structural model 3 of the Si(001)/SiO2 interface, Si dangling bond (backed by three Si, a centre of the Pb family) with added OH near the interface, 0.9 Å into the Si from interface 1
functional: DFT-HSE06
remark: one site in one model; the site was built around H, so may be tight; a lower structure may be missing; includes a wider rearrangement of the stack; not checked against measurements
passivation reaction energy (negative if exothermic) exchanging atoms with O2 molecules and H2 molecules (Fermi level at mid-gap of Si): -4.78 eV
ΔE_rxn for passivation (H2O in, 1/2 H2 out, E_F at Si midgap, neg. = exothermic): -2.17 eV

C dangling bond (backed by three C, a C on a Si site of the top layer) with added OH near the interface of SiO2 on the polar faces of 4H-SiC (model 4), 1.1 Å into the 4H-SiC from interface 1, the Si face, (0001), of 4H-SiC against SiO2
functional: DFT-r2SCAN
remark: one site in one model; the site was built around H, so may be tight; a lower structure may be missing; not checked against measurements
passivation reaction energy (negative if exothermic) exchanging atoms with O2 molecules and H2 molecules (Fermi level at mid-gap of 4H-SiC): -3.31 eV
passivation reaction energy (negative if exothermic) from H2O, releasing 1/2 H2 (Fermi level at mid-gap of 4H-SiC): -0.83 eV